PET-OMAD-S (machine-learned potential) predicts that HfVAg (space group #129) has a wavenumber of the lowest-lying optical phonon at the Brillouin zone centre (negative if imaginary) of 60.06 cm-1.
PBEsol predicts that TiMoFe (space group #74) has a density of states within about 0.2 eV of the Fermi energy of 1.049 states/eV per atom.
PET-OMat-S (machine-learned potential) gives La₃LuRu₄Sn₂ (space group #38) a formation energy of -0.3 eV per atom.
PBEsol gives Co₇Ir (space group #187) a cell volume per atom of 11 Å³/atom.
M08-HX gives Rb4Te3Se (space group Pm) (+1.5% biaxial strain in the (001) plane) a calculated lowest direct band-gap energy E_dir of 4.011 eV.
SCAN+rVV10 gives LaYFe₂CGe₂ (space group #8) (remark: doubtful: it includes the strain energy of another functional's geometry) a formation energy of -0.6 eV per atom.
r2SCAN gives Ba₂Zn₇In (space group #115) a cell volume per atom of 23 Å³/atom.
LDA predicts that SmPt₂Zn₂ (space group #123) has a density of states within about 0.2 eV of the Fermi energy of 3.339 states/eV per atom, a spin polarization around the Fermi energy of 88.92 % and a maximum local spin moment of 5.523 μB.
r2SCAN+D3(BJ) predicts that C₈H₉N₃O₂Se₂ (space group #2) (remark: doubtful) has an effective mass of electrons of 6.96 m0.
HSE06 predicts that Ag2AlGaS2Te2 (space group C2) has a unit-cell parameter a of 8.632 Å, a lattice parameter b of 11.13 Å, a c-axis lattice parameter of 5.922 Å, a D_calc of 5.065 g/cm³, an average nearest-neighbour interatomic distance of 2.456 Å and an interaxial angle β in the conventional cell of 133.3 °.
PBEsol predicts that MnGa₄ (space group #229) ((110)-plane biaxial strain: +2%) (remark: not the ground state) has a magnetization M of 0.1 μB/atom.
r2SCAN+SOC gives HfTaS2Se2 (space group P-3m1) a calculated energy band gap of 0.0 eV.